First-principles data

[r2SCAN] ZrSi2O6 (space group C2/c), In-for-Si substitution, 1 in 8: net spin magnetic moment per cell = 1 Bohr magnetons, largest local magnetic moment (spin contribution) = 0.262 Bohr magnetons
[r2SCAN] YSc2InN4 (110) (space group Imma), 9.2 Å film: computed bandgap energy = 1.60 eV
[rVV10] HfNbTe4 (space group P-3m1), neutral Nb-site vacancy, 24-atom cell: electronic density of states near the Fermi level (within about 0.4 eV) = 0.506 states/eV per atom
[TM] ZnHfN2 (space group I-42d), C-for-N substitution, 1 in 16: net spin magnetic moment per cell = 0.999 Bohr magnetons, largest local magnetic moment (spin contribution) = 0.282 Bohr magnetons
[HSE12s] MnAuZn2 (100) (space group I-4m2), 8.0 Å film: vacuum work function = 4.19 eV
[BEEF-vdW] CsCl-type CoAl, Zn-for-Al substitution, 1 in 16: substitution energy E_sub = 1.12 eV
[PET-MAD-S 1.6 (machine-learned potential)] GaAl6PAs6 (space group R3m), neutral Al vacancy (site 3 of 6), 42-atom cell, from the pure elements: defect formation enthalpy ΔHf = 4.47 eV
[MEAM (force field)] Co4Pd (space group P-3m1): bulk modulus B0 = 219 GPa
[r2SCAN] Ti3Nb3Ir2 (space group R32), neutral Nb-site vacancy, 32-atom cell: average nearest-neighbor outward relaxation at the defect site = -0.033 Å, maximum host-atom displacement = 0.340 Å
[PET-OMat-S (machine-learned potential)] Zn3SbI3 (space group Pm), neutral I-site vacancy (site 3 of 3), 28-atom cell, from the pure elements: defect formation enthalpy ΔHf = 2.23 eV
[r2SCAN] TaGe2 (space group P3212), Li substituting for Ge, 1 in 18: unit-cell parameter a = 4.950 Å, c-axis length = 6.768 Å, mean distance between the dopant and its 10 nearest neighbours = 2.763 Å, atomic volume change ΔΩ/Ω0 = -0.428 %
[vdW-DF-cx] Sc4AgCu (110) (space group P4/mmm), 9.1 Å film: electronic density of states near the Fermi level (within about 0.2 eV) = 1.280 states/eV per atom, largest local magnetic moment (spin contribution) = 0.001 Bohr magnetons